| Compound | Space group | System | Theory | Remark | Result | experimental value |
|---|---|---|---|---|---|---|
| ordered ScAl0.5In0.5Se3 | Cm, #8 | - | PET-MAD-S 1.6+D3(BJ) (machine-learned potential) | - | frequency of the highest optical mode at Γ in the computed cell 363.3 cm^-1 | - |
| Sn2Te (tin telluride) | P21/m, #11 | - | rVV10 | - | DOS within ~0.4 eV of EF 0.221 states/eV per atom; arithmetic mean of the Voigt and Reuss shear moduli 13.07 GPa; Hill Young's modulus EH 34.11 GPa; Hill-averaged Poisson ratio 0.304 | - |
| Pd-Au-In compound PdAu2In | I-4m2, #119 | - | SCAN+rVV10 | - | DOS within ~0.4 eV of EF 0.348 states/eV per atom | - |
| Ti-Ta-Al compound Ti2TaAl3 | Cmmm, #65 | (010) slab, d_slab = 5.9 Å | HISS | - | theoretical energy band gap 0.00 eV | - |
| Ti-Cu compound TiCu2 | Cmcm, #63 | (010) slab, d_slab = 6.8 Å | HSEsol | doubtful: it includes the strain energy of another functional's geometry | surface energy σ 2.01 J/m² | - |
| MgSiO3 post-perovskite | Cmcm | Ni substituting for Mg, 1 in 10 | DD-r²SCANH | - | theoretical max. energy gap near EF 8.008 eV; theoretical energy gap between occupied and unoccupied states 8.008 eV; M_tot per cell 2 μB; largest local magnetic moment (spin contribution) 1.763 μB | undoped MgSiO3 (enstatite, Pbca): band gap = 8.8 eV (300 K, normal-incidence specular reflectance) |
| Ba2PSb2Sc2 | I4/mmm, #139 | - | HSEsol | - | DOS within ~0.2 eV of EF 0.746 states/eV per atom | - |
| Zn6SSe2Te3 | P3m1 | neutral Zn interstitial, 36-atom cell, from the pure elements | HSE06 hybrid DFT | doubtful: it includes the strain energy of another functional's geometry | E_f 2.10 eV | - |
| ordered Mo0.5W0.5Rh3Al2 | I4/mmm, #139 | - | HSE06 hybrid DFT | - | atomic volume 13.5 Å³/atom | - |
| kesterite Cu2S4SnZn | - | cobalt atom occupying a zinc lattice site, 1-in-4 replacement | r²SCAN+rVV10 | doubtful: it includes the strain energy of another functional's geometry | substitution energy E_sub 0.79 eV | - |
| CoNi4Al5 | C2/m | (110) surface, 7.6 Å film | r²SCAN+rVV10 | - | DOS within ~0.2 eV of EF 0.473 states/eV per atom | - |
| In2Te5 (indium telluride) | C2/m, #12 | neutral missing tellurium atom (next to 4 Te), 35-atom host supercell | DFT-LDA | doubtful: the moment doesn't fit the electron count, so bands are partly filled on this k-mesh | M_tot per cell 1.769 μB; largest local magnetic moment (spin contribution) 0.397 μB | - |
| Ge7Si5Sn2 | P1, #1 | carbon atom occupying a germanium lattice site (site 2 of 7), 1-in-14 replacement | DFT (PBEsol) | - | theoretical energy gap between occupied and unoccupied states 0.197 eV | - |
| Sr-La-Ag compound SrLa5Ag6 | Cmmm, #65 | - | MACE-MPA-0 (machine-learned potential) | without LO-TO splitting | highest-frequency Γ mode without LO–TO splitting 106 cm^-1 | - |
| Mn-Co-Ni compound MnCoNi2 | P4/mmm, #123 | - | PBEsol+DMFT | - | largest local d moment surviving at long times in the paramagnet 3.383 μB; instantaneous d-shell moment (maximum over sites) 3.580 μB | - |
| Y2Pd9Te (yttrium palladium telluride) | P4/mmm, #123 | scandium atom occupying an yttrium lattice site, 1-in-4 replacement | r2SCAN meta-GGA | - | unit-cell parameter a 4.061 Å; lattice parameter c 12.23 Å; average distance from the dopant site to its 12 nearest neighbors 2.840 Å; change in average atomic volume -1.083 % | - |
| Ta-Ni compound TaNi5 | P2/m, #10 | - | EAM (force field) | - | atomic volume 11.6 Å³/atom | - |
| ordered Cs0.5K0.5ZnAs(11-20) | P-3m1, #164 | d_slab = 8.4 Å | HSE06 hybrid DFT | - | electron affinity (EA) 2.11 eV | - |
| AsGe2Ni9 | P4/mmm, #123 | neutral missing arsenic atom, 48-atom host supercell | DFT (PBEsol) | - | DOS within ~0.4 eV of EF 0.813 states/eV per atom | - |
| MgCu2SnSe4 (magnesium copper tin selenide) | I-42m, #121 | - | r2SCAN meta-GGA | - | unit-cell parameter a 5.797 Å; lattice parameter c 11.43 Å | a = 5.721, c = 11.435 Å (tetragonal) |
| ordered Cs0.5Rb0.5CdP | P-3m1, #164 | neutral antisite cesium on the rubidium sublattice, 24-atom supercell, referenced to the pure elements | r2SCAN meta-GGA | - | E_f 0.08 eV | - |
| pyrite-type GeN2 | Pa-3 | Ta substituting for Ge, 1 in 8 | r2SCAN meta-GGA | doubtful | largest local magnetic moment (spin contribution) 0.476 μB | - |
| Li2ZnSi (lithium zinc silicide) | F-43m, #216 | - | optPBE-vdW | - | theoretical energy band gap 0.28 eV | - |
| YAg2Al | Fm-3m | (110) surface, 9.5 Å film | HSE06 hybrid DFT | - | theoretical energy band gap 0.00 eV | - |
| BaTeSe2 | C2/c | (001) surface, 3.6 Å film | HSE06 hybrid DFT | - | theoretical energy band gap 1.98 eV | - |
| Ba-Pd-Ga compound BaPdGa6 | P4/mmm, #123 | indium atom occupying a palladium lattice site, 1-in-4 replacement | r2SCAN meta-GGA | - | unit-cell parameter a 4.551 Å; lattice parameter c 8.020 Å; average distance from the dopant site to its 8 nearest neighbors 2.799 Å; change in average atomic volume 2.828 % | - |
| NbMo2Al8 | C2/m | - | r2SCAN meta-GGA | - | unit-cell parameter a 9.278 Å; b lattice parameter 3.681 Å; lattice parameter c 10.01 Å; ρ_calc 4.962 g/cc; average nearest-neighbor distance 2.650 Å; conventional unit-cell parameter β 101.4 deg | - |
| Ba2FInO3(100) | P4/nmm, #129 | d_slab = 8.3 Å | HSE06 hybrid DFT | - | surface energy σ 0.68 J/m² | - |
| VNbW2O10 (vanadium niobium tungsten oxide) | P4mm, #99 | neutral missing oxygen atom (next to 1 V and 1 W), 28-atom host supercell | r2SCAN meta-GGA | - | average nearest-neighbor outward relaxation at the defect site 0.744 Å; maximum atomic displacement in the host lattice 1.385 Å | - |
| Ti-Ta-Mo-Rh compound TiTaMoRh | F-43m, #216 | (110) slab, d_slab = 8.8 Å | r2SCAN meta-GGA | - | average nearest-neighbor distance 2.639 Å; height difference between the highest and lowest nuclei in the film 6.585 Å; shortest interatomic distance 2.608 Å | - |
| Ta3Nb2VC6 (tantalum niobium vanadium carbide) | C2/m, #12 | (010) slab, d_slab = 14.0 Å | BEEF-vdW | - | work function 4.12 eV | - |
| Ta-Rh-Pt compound Ta5RhPt4 | P4/mmm, #123 | - | DFT (PBEsol) | - | DOS within ~0.2 eV of EF 0.631 states/eV per atom; arithmetic mean of the Voigt and Reuss shear moduli 123.0 GPa; Hill Young's modulus EH 320.2 GPa; C11 492.3 GPa; C12 118.3 GPa; C13 181.3 GPa | - |